According to r²SCAN, magnesium-doped GaN with a dopant concentration of 10^15.5 cm⁻³, annealed at 900 °C after growth at 900 °C, an anion share of 1 and a hydrogen partial pressure of 10^0 bar (remark: hydrogen from H2 or its compound with the anion, whichever gives it the lower chemical potential) has a Fermi level at 300 K of 0.273 eV and an acceptor level E_A of 0.218 eV.